Calculated properties

gaseous B(CF3)3, name: tris(trifluoromethyl)borane
functional: binary-encounter-Bethe (BEB) theory on G0W0 levels//ωB97X-D3(BJ)
remark: this method missed its lab check
maximum total electron-impact ionization cross section: 15.9 Å²

gaseous CoH(chd), name: (1,3-cyclohexadiene)hydridocobalt
functional: binary-encounter-Bethe (BEB) theory on G0W0 levels//ωB97X-D3(BJ)
remark: not checked against measurements
maximum total electron-impact ionization cross section: 19.6 Å²
electron ionization (EI) cross-section peak energy: 80 eV

gaseous BCl2(StBu), name: (tert-butanethiolato)dichloroborane
functional: binary-encounter-Bethe (BEB) theory on G0W0 levels//ωB97X-D3(BJ)
remark: this method missed its lab check
maximum total electron-impact ionization cross section: 23.8 Å²

gaseous GaH2(OiPr), name: dihydrido(isopropoxo)gallium
functional: binary-encounter-Bethe (BEB) theory on G0W0 levels//ωB97X-D3(BJ)
remark: this method missed its lab check
maximum total electron-impact ionization cross section: 14.4 Å²

gaseous Ta(NtBu)(NMe2)2, name: (tert-butylimido)bis(dimethylamido)tantalum
functional: binary-encounter-Bethe (BEB) theory on G0W0 levels//ωB97X-D3(BJ)
remark: not checked against measurements
maximum total electron-impact ionization cross section: 38.2 Å²
electron ionization (EI) cross-section peak energy: 70 eV

gaseous BF3(NCMe), name: (acetonitrile)trifluoroboron
functional: binary-encounter-Bethe (BEB) theory on Hartree-Fock orbitals with an ωB97M-V threshold
remark: this method missed its lab check; its ionization threshold is unsure
maximum total electron-impact ionization cross section: 9.61 Å²

gaseous RhMe, name: methylrhodium
functional: binary-encounter-Bethe (BEB) theory on G0W0 levels//ωB97X-D3(BJ)
remark: not checked against measurements; a ground state's spin is unsure
maximum total electron-impact ionization cross section: 11.3 Å²
electron ionization (EI) cross-section peak energy: 69 eV

gaseous SbH2(OEt), name: ethoxodihydridoantimony
functional: binary-encounter-Bethe (BEB) theory on Hartree-Fock orbitals with an ωB97M-V threshold
remark: this method missed its lab check
maximum total electron-impact ionization cross section: 11.8 Å²

gaseous AlH(iPr), name: hydrido(isopropyl)aluminium
functional: binary-encounter-Bethe (BEB) theory on Hartree-Fock orbitals with an ωB97M-V threshold
remark: this method missed its lab check
maximum total electron-impact ionization cross section: 12.3 Å²

gaseous SiF3(StBu), name: (tert-butanethiolato)trifluorosilane
functional: binary-encounter-Bethe (BEB) theory on G0W0 levels//ωB97X-D3(BJ)
remark: this method missed its lab check
maximum total electron-impact ionization cross section: 20.0 Å²

gaseous InCl2(NH2), name: amidodichloroindium
functional: binary-encounter-Bethe (BEB) theory on Hartree-Fock orbitals with an ωB97M-V threshold
remark: this method missed its lab check
maximum total electron-impact ionization cross section: 12.1 Å²

gaseous Sn(iPr)(NMe2), name: (dimethylamido)(isopropyl)tin
functional: binary-encounter-Bethe (BEB) theory on G0W0 levels//ωB97X-D3(BJ)
remark: this method missed its lab check
maximum total electron-impact ionization cross section: 22.7 Å²

gaseous SiMe2Br, name: bromodimethylsilicon
functional: binary-encounter-Bethe (BEB) theory on G0W0 levels//ωB97X-D3(BJ)
remark: this method missed its lab check
maximum total electron-impact ionization cross section: 14.4 Å²

gaseous WCl5(PMe3), name: pentachloro(trimethylphosphine)tungsten
functional: binary-encounter-Bethe (BEB) theory on G0W0 levels//ωB97X-D3(BJ)
remark: not checked against measurements
maximum total electron-impact ionization cross section: 36.4 Å²
electron ionization (EI) cross-section peak energy: 68 eV

gaseous Pt(CO)3(CNMe), name: tricarbonyl(methyl isocyanide)platinum
functional: binary-encounter-Bethe (BEB) theory on Hartree-Fock orbitals with an ωB97M-V threshold
remark: not checked against measurements
maximum total electron-impact ionization cross section: 19.4 Å²
electron ionization (EI) cross-section peak energy: 87 eV

gaseous SeO2Cl, name: chlorodioxoselenium
functional: binary-encounter-Bethe (BEB) theory on G0W0 levels//ωB97X-D3(BJ)
remark: this method missed its lab check
maximum total electron-impact ionization cross section: 9.50 Å²